DFT results

Calculations on trigonal Co3Ni2Pd5 [P3m1, trigonal] with MACE-MPA-0 (machine-learned potential) yield a formation energy per atom of 0.08 eV/atom.
Calculations on monoclinic Cl2CsFHg [P2_1/m, monoclinic] with optB88-vdW yield an effective mass of electrons of 0.53 m0.
With PET-OMat-S (machine-learned potential), we obtain for a Pb dopant on a Ga site in tetragonal GaGeMn [P4/nmm, tetragonal] (1 out of 8) a substitutional energy of 1.63 eV.
With HSE06 hybrid DFT, we obtain for a neutral missing Te atom (site 2 of 4) in monoclinic Cd6SSeTe4 [Cm, monoclinic] (pure-element reservoirs, 24-atom supercell) (remark: doubtful: it includes the strain energy of another functional's geometry) an energy of formation of 2.67 eV.
Calculations on monoclinic Lu2O8V3 [C2/m, monoclinic] with SevenNet-0 (machine-learned potential) yield a Debye temperature (elastic) of 387.4 K.
Calculations on tetragonal LaPdRuSi2(100) surface [I-4m2, tetragonal] (6.2 Å thick layer) with PET-MAD-S 1.6 (machine-learned potential) yield a surface formation energy of 1.70 J/m².
With HSE06 hybrid DFT, we obtain for BaRuO4 [I41/a] (remark: not the ground state) a magnetic moment of 0.33 μ_B/atom.
Calculations on a neutral Hf-on-Ge antisite in HfGe2SiO8 [C2/m] (24-atom cell, from the pure elements) with GGA-PBEsol yield an energy of formation of -4.55 eV.
Calculations on an Au dopant on an Ag site (site 3 of 3) in tetragonal Ag5Cu2 [I4/mmm, tetragonal] (1 out of 25) with r2SCAN+D4 yield a DOS within ~0.4 eV of E_F of 0.269 states/eV per atom.
With r2SCAN+SOC, we obtain for Hg substituting for In in Ti2MnIn [P4/mmm] (1 in 8) a DOS within ~0.4 eV of E_F of 0.541 states/eV per atom.
Calculations on trigonal IrYZn [P31m, trigonal] with r2SCAN meta-GGA yield a DOS within ~0.4 eV of E_F of 0.447 states/eV per atom.
Calculations on a neutral Xe interstitial in Ti3TaC2 [R-3m] (24-atom cell, from the pure elements) with r2SCAN meta-GGA yield an energy of formation of 9.36 eV.
Calculations on an O dopant on a F site (2-fold site) in tetragonal F5LiTl4 [I4/m, tetragonal] (1 out of 15) with GGA-PBEsol yield an a-axis length of 9.227 Å, a unit-cell parameter c of 4.006 Å, an avg. dopant–NN distance (2 neighbors) of 2.073 Å and a change in cell volume per atom of -3.682 %.
With GGA-PBEsol, we obtain for a neutral In interstitial in rhombohedral In2O6SnZn [R3, rhombohedral] (pure-element reservoirs, 40-atom supercell) an energy of formation of 4.26 eV.
With r2SCAN meta-GGA, we obtain for a neutral Au antisite on the Zn site (site 3 of 3) in orthorhombic Au4Y2Zn5 [Fmmm, orthorhombic] (33-site supercell) a mean radial displacement of the defect's first coordination shell (positive outward) of 0.087 Å and a greatest distance moved by any host atom of 0.140 Å.
Calculations on rhombohedral Cr2KO8RbSr [R3m, rhombohedral] with GGA-PBEsol yield a highest Γ-point phonon frequency of the simulation cell of 963.8 cm^-1.
Calculations on an As dopant on an O site in cassiterite (tin dioxide) (doped with 12.5% arsenic) with DFT-LDA yield a calculated largest spacing between adjacent energy levels near the Fermi level of 0.342 eV and a calculated HOMO-LUMO gap of 0.000 eV. Experiment gives SnO2 (P42/mnm) a band gap of 3.7 eV (n-type).
With MGGAC, we obtain for the (010) facet of monoclinic calcium tungstate (CaWO4) [P2/c, monoclinic] (17.3 Å thick layer) a calculated band gap of 4.29 eV.
With HSE06 hybrid DFT, we obtain for the (001) surface of LaZnGa3 [P21/m] (17.1 Å film) (remark: doubtful: it includes the strain energy of another functional's geometry) a surface formation energy of 0.94 J/m².
With r2SCAN meta-GGA, we obtain for hexagonal Al3Co2PtZr3(10-10) surface [P-62m, hexagonal] (18.0 Å thick layer) a workfunction of 3.80 eV.
Calculations on a Sb dopant on a Se site in tetragonal AgIn2MnSe4 [I-42m, tetragonal] (1 out of 16) with r2SCAN meta-GGA yield a substitutional energy of 0.60 eV.
Calculations on a neutral missing Ga atom (next to 6 Cu) in trigonal Cu3Ga2Hf2Ni [P3m1, trigonal] (32-site supercell) with HSE06 hybrid DFT yield a DOS within ~0.4 eV of E_F of 0.355 states/eV per atom.
Calculations on orthorhombic BaO3Sr2(100) surface [Immm, orthorhombic] (3.7 Å thick layer) with r2SCAN+D4 yield a surface formation energy of 0.88 J/m².
With HSE06 hybrid DFT, we obtain for tetragonal CuPt2Ti [P4/mmm, tetragonal] a DOS within ~0.2 eV of E_F of 0.274 states/eV per atom and a mean magnitude of the group velocity on the Fermi surface of 6.520 10⁵ m/s.